Computed values

When the band of the Si-O stretch of OH bonded to Si (mixed with the bend of OH bonded to Si; motion of the slab's own bonds; the lower in wavenumber of 2 such; one mode per cell) at the reacting site after the step Hf-O-H* + SiMe3(NMe2) → Hf-O-SiMe3* + HNMe2 (earlier: HfCl4 binds at O-H and loses Cl as HCl, then H2O replaces the grafted group's Cl with OH, releasing HCl (three times)) on Q³ α-cristobalite SiO₂(101) surface (4.9 SiOH nm⁻²) (cell area 1.6 nm²) is calculated with DFT (PBEsol) (remark: not checked against measurements; another conformer than in r2SCAN+rVV10; a dipole slope is far from the other methods'; the product may have lower forms; rough, from few k-points), the infrared intensity per cell, sum of the two in-plane polarizations is 150 km/mol.

When the band of the bend of NH bonded to Ru and Si (mixed with the bend of CH bonded to two C and Ru; the higher in wavenumber of 2 such; one mode per cell) at the reacting site after the step N-H* + RuCp2 → N-Ru(C5H5)* + CpH on β-Si3N4(0001) with 6.0 NH2 and 6.0 NH per nm² (1.5 nm² cell) is calculated with DFT (PBEsol) (remark: not checked against measurements; the product may have lower forms; rough, from few k-points), the infrared intensity per cell, sum of the two in-plane polarizations is 35 km/mol.